Calculated properties

According to ωB97M-V//r²SCAN+rVV10, the reaction Zr* + 4 F* + Al(CH3)3(g) → Zr vacancy + ZrF3(CH3)(g) + AlF(CH3)2(g) at a top Zr atom (originally bonded to 6 F) on amorphous ZrF4 model (1.39 nm² surface cell) (remark: r2SCAN+rVV10 missed its lab check on which materials etch; one site of one small amorphous model) has an overall energy of reaction per atom etched of 3.19 eV.
According to ωB97X-D3(BJ), the oxidative addition reaction RhCl(PF3)2 + Si2H6 → Rh(SiH3)2Cl(PF3)2 in the gas phase (remark: the bond is only partly broken in the product) has an internuclear distance R(Si–Si) of the broken bond in the product structure of 2.82 Å, a Mayer bond index of the former Si–Si bond in the product of 0.20, a new Rh–Si bond length in the product of 2.32 Å, a Mayer's bond order for the new rhodium-silicon bond in the reaction product of 0.91 and a Hirshfeld charge of the rhodium atom in the product of 0.06 e.
According to r²SCAN ΔSCF on r²SCAN+rVV10 geometries, a C atom (bonded to H and 2 C, and to N of the surface) of intact adsorbed RuCp2 on pristine (0001) facet of β-phase Si3N4 (0.67 nm⁻² coverage) (remark: its lab check passed, but had no case like this; the surface is metastable, as it has a lower form; partly dissociated, with a bond stretched by over 18%) has a BE(C 1s) relative to E_vac of the surface prior to adsorption (single-line experimental calibration) of 291.51 eV.
At the rev-vdW-DF2 with spin-orbit coupling level, a vdW stack of 4 WSe2 monolayers in AbA/CaC/AbA/BcB registry (site letters run upward through the stack, cations lowercase and anions uppercase) (remark: not checked against measurements) shows an energy of the valence band top at K measured from the vacuum level above of -5.085 eV, a VBM weight on layer 1 from the bottom of 0.00 %, a VBM weight on layer 2 from the bottom of 0.00 %, a VBM weight on layer 3 from the bottom of 1 %, a VBM weight on layer 4 from the bottom of 99 % and a conduction band edge at a fraction 0.56 of the path from Γ to K with respect to the vacuum level above the slab of -4.174 eV.
At the HSE06 ΔSCF on r²SCAN geometries level, carbon in an interstitial position complexed with hydrogen in an interstitial position (C_i–H_i) in Si (charge +1, atom: C with 1 H at 1.10 Å and 3 Si at 1.80 to 1.92 Å, part of the defect) (remark: such values missed their lab check; one k-point can split like atoms by about 0.3 eV) shows a C 1s core-level shift with respect to C_Si in the 0 charge state of -0.49 eV.
According to LDA, Ga/Ta co-substituted anatase TiO2 with 1 Ga and 1 Ta on the Ti sublattice per 16 f.u. (most stable configuration found, fully relaxed cell, orthorhombic Pmm2, parent anatase axes with a ≤ b) (remark: not checked against measurements; includes local shifts around the defects) has a mean polar displacement Δ_Ti along a of 0.000 Å, a mean Ti polar displacement along the b axis of 0.000 Å, an average polar displacement of Ti along c of 0.002 Å and a polarization estimated from nominal ionic charges of 0.3 μC/cm².
According to a collision-limit estimate on PBE0-D3(BJ), the gas-phase reaction TaCl2(NH2)3 → TaCl(NH2)3 + Cl (remark: not checked against measurements) has a log10 of the upper-bound first-order rate constant (s⁻¹) in the high-pressure limit at 200 °C of -27.3, a log10 of the upper-bound first-order rate constant (s⁻¹) in the high-pressure limit at 300 °C of -19.5 and a log10 of the upper-bound first-order rate constant (s⁻¹) in the high-pressure limit at 400 °C of -14.0.
According to r²SCAN+rVV10, an unsupported (001) slab of rutile SnO2 (space group P42/mnm) containing 3 cation layers (unpassivated) (remark: this method missed its lab check) has a (d_1,2 − d_bulk)/d_bulk for cation planes numbered from the surface (mean over both sides of the slab) of -6.0 %.
At the ωB97M-V/SMD//B3LYP-D4 level, the aqueous cleavage of the B-O bond of B(OH)2-OB(OH)2 (a cluster model of B2O3) by water (helped by H3PO4) (3 further explicit waters, etchant at 1 mol/L, associative path) (remark: this method missed its lab check) shows an electronic energy of the pre-reaction complex with respect to the separated reactants of -44.1 kJ/mol, an electronic energy of TS1 (B–O bond formation) relative to the isolated reactants of -17.9 kJ/mol, an electronic energy of the intermediate adduct with respect to the isolated reactants of -36.4 kJ/mol, an electronic energy change from the separated reactants to the second transition state, in which the B–O bond is cleaved and 2 H transfers take place of -2.7 kJ/mol and an electronic energy ΔE of the product complex referenced to the free reactants of -49.3 kJ/mol.
At the r2SCAN level, Ru at a Σ17(530)[001] STGB of bcc Mo (Mo substitutional site, 1.9 Å off the boundary plane, 1 solute/0.87 nm²) (remark: this method missed its lab check) shows an energy of the segregated solute minus that of the solute on a substitutional site in bulk Mo of -0.51 eV.
According to ωB97M-V/SMD//B3LYP-D4 with 12 explicit outer waters, aqueous [Co(HO2)3(H2O)3]⁻ (octahedral, quartet, ligand bound by 3 O, protonated at O ×3; ligand, in any protonation state: peroxide) has a Σq_IAO(outer H2O) of -0.34 e.
At the rev-vdW-DF2//r²SCAN+rVV10 level, the reaction Cu(NH3)2* + 2 Cl* → Cu vacancy + CuCl2(NH3)2(g) at a top Cu atom (originally bonded to 4 Cl) on CuCl2(001) facet (1.67 nm² surface cell) (remark: not checked against measurements; a lower magnetic state may exist; a state may be metastable; its electronic state is in doubt) shows an energy to desorb the etch product of 1.58 eV.
According to transition-state theory on optB88-vdW//r²SCAN+rVV10, H2O adsorbed on a full inhibitor layer of butylamine (bound by BuNH2 → C4H10N* + ½ H2; 2.5 per nm²) on clean (0001) surface of ruthenium (10 Pa gas pressure, 1.57 nm² cell) (remark: r2SCAN+rVV10 missed its lab check on layers' densities and losses) has a log10(θ) at adsorption-desorption equilibrium for the intact molecule, 250 °C, reactions ignored of -4.8.
At the r²SCAN + Boltzmann transport with a constant mean free path level, Ge3Mo5 [I4/mcm] (DFT-r2SCAN optimised crystal structure) (remark: this method missed its lab check) shows an ordinary R_H at 295 K (H ∥ a, low-field limit, negative if electron-like) of -5.84 ×10⁻¹⁰ m³/C, a normal Hall coefficient at 295 K in a weak magnetic field parallel to c (negative for n-type conduction) of 1.12 ×10⁻¹⁰ m³/C and an ordinary Hall coefficient R_0 in the weak-field limit at 295 K, averaged over directions (negative for electron-like carriers) of -3.52 ×10⁻¹⁰ m³/C.
According to HSE06//r²SCAN+rVV10, reconstructed hydroxylated hexagonal La2O3(0001) (OH-terminated) with 2.5 OH/nm² replaced by Cl (1.20 nm² surface cell) has a vacuum level offset between the modified and unmodified surfaces (modified minus unmodified), referenced to the bulk-like region of the slab of 1.26 eV.
At the harmonic transition-state theory on optB88-vdW//rev-vdW-DF2 level, the reaction Al(MeCp)I2* → Al(MeCp)I* + I* on Al/Sc-terminated Al3Sc(111) (remark: the same calculation in rev-vdW-DF2 missed its lab check on barriers) shows a log10 of the forward rate constant in s⁻¹ at 200 °C of 11.3, a log10 of the forward rate constant in s⁻¹ at 300 °C of 11.5, a log10 of the forward rate constant in s⁻¹ at 400 °C of 11.6 and a log10 of the fraction of gas-phase collisions with the surface that lead to reaction at 300 °C of 0.0.